First-principles data

formula	symmetry	system	theory	remark	electron affinity χ [eV]
LiBrO4·H2O	#15	(101) facet, terminated by half a layer of O, with half a layer of O and H beneath, from the bulk band edges	r²SCAN	-	4.37
BaZnMnF6	#149	(10-10) facet, terminated by 2 F, with Zn beneath, from the bulk band edges	r²SCAN+U	-	2.57
Cu2ZnSiSe3S	#8	(11-1) facet, Se-terminated, with Si beneath, from the bulk band edges	r²SCAN	-	4.50
RbBa4Sb3O	#140	(112) facet, terminated by half a layer of Rb2O2, with Ba beneath, from the bulk band edges	HSE	-	0.94
tetragonal lanthanum oxyfluoride	#129	(001) facet, terminated by half a layer of F, with La beneath, from the bulk band edges	HSE	-	1.26
C7H6NNaO3S2	P212121	(012) surface, ending in O (out of NaHOS) over H, H, H, NaHS (out of NaHOS) and HO, from the bulk band edges	HSE	-	3.08
YAB (yttrium aluminum borate)	-	(11-23) facet, terminated by 3 O, with B beneath, from the bulk band edges	r²SCAN	-	1.47
Ca3As4	Fdd2	(130) surface, ending in Ca (out of 3 Ca) over half a plane of As and 2 As, from the bulk band edges	r²SCAN+rVV10	-	3.00
lanthanum fluoride selenide (LaSeF)	#194	(0001) facet, terminated by half a layer of LaF, with Se beneath, from the bulk band edges	HSE	-	1.99
Pr2Mn3Sb4S12	#2	(-131) facet, S-terminated, with PrSb beneath, from the bulk band edges	r²SCAN	4f levels left out	3.46
Na2Zn2O3	#14	(10-2) facet, Na-terminated, with Zn beneath, from the bulk band edges	HSE	-	1.82
Ba2NdRuO6	#12	(100) facet, terminated by 2 O, with NdRu beneath, from the bulk band edges	HSE	4f levels left out	3.15
K3O(NO2)	#108	(110) facet, O-terminated, with K2O2N2 beneath, from the bulk band edges	r²SCAN	-	2.52
Bi3AuO6	P2/m	(110) surface, ending in O over O and O, from the bulk band edges	r²SCAN	-	4.11
sodium metastannate (Na2SnO3)	#15	(101) facet, O-terminated, with Na2SnO beneath, from the bulk band edges	HSE	-	2.03
VO(S2O7)(SO4)	#2	(010) facet, O-terminated, with O and O beneath, from the bulk band edges	r²SCAN+rVV10	-	8.57
Sr2GaSbO6	I4/m	(101) surface, ending in half a plane of Ga over O, from the bulk band edges	r²SCAN	-	2.89
CuSnF6	P-1	(10-1) surface, ending in half a plane of F over 2 F and CuSn, from the bulk band edges	r²SCAN	-	6.87
Ba8Al10O5(BO3)12	P-1	(101) surface, ending in 2 Al (out of Al2O3B3) over 2 O (out of O3B), 2 O, OB (out of O3B), O3B3 (out of Al2O3B3) and O, from the bulk band edges	r²SCAN	-	2.02
Sr4ScMoO8	#10	(001) facet, terminated by 2 O, with 2 Sr beneath, from the bulk band edges	HSE	-	1.88
Ga2TeSe2	#109	(110) facet, terminated by half a layer of Se, with Ga beneath, from the bulk band edges	HSE	-	3.35
ordered Mg0.5Cd0.5Te	#160	(11-20) facet, MgCdTe2-terminated, with MgCdTe2 beneath, from the bulk band edges	HSE	-	3.75
BaSrMgAsP	#36	(010) facet, Ba-terminated, with P beneath, from the bulk band edges	HSE	-	1.33
In2Ti2O7	#12	(111) facet, O-terminated, with O and In beneath, from the bulk band edges	HSE	-	3.03